Computed values

compound & case & theory & remark & electric quadrupole coupling constant C_Q of the O-17 nucleus [MHz] \\
\hline
amorphous InGaZnO$_{4}$ (a-InGaZnO$_{4}$) & O atom (bonded to 1 In, 1 Ga and 1 Zn; 3.21 Å from the defect) at an O vacancy holding one H (charge +1; as H on metal; the missing O was bonded to 2 Ga and 1 Zn; nearest metals Ga at 1.8 Å, Zn at 2.0 Å, Ga at 2.8 Å, Zn at 3.2 Å and In at 3.3 Å) & LAK on r2SCAN geometries & such values missed their lab check; a learned potential made the glass & 3.53 \\